{"formula": "Co5NiP3", "sg": "Amm2", "xc": "LAK", "remark": "doubtful: it includes the strain energy of another functional's geometry", "excess enthalpy over a mechanical mixture of P6̄2m Ni₂P and P6̄2m Co₂P [meV/atom]": 2.954}